DFT results

| Compound | System | Method | Defect formation enthalpy ΔH$_{f}$ [eV] |
|---|---|---|---|
| α-FeB$_{2}$O$_{4}$ | neutral oxygen vacancy (V$_{\mathrm{O}}$), O-rich conditions | r²SCAN | 6.12 |